Computed values

Formula & Case & Method & Remark & Apparent activation energy relative to the separated reactants [eV] \\
\hline
amorphous HfO2 surface bearing 6.7 OH groups per nm² & reaction C5H9O2* + H2O → tBuCOOH + OH* at a full inhibitor layer of pivalic acid (bound by tBuCOOH + OH* → C5H9O2* + H2O; 3.3 per nm²), 1.19 nm² cell & ωB97M-V//r2SCAN+rVV10 & r2SCAN+rVV10 missed its lab check on layers' densities and losses; a higher saddle may lie on the way; one patch of a glass that a learned potential made & 0.43 \\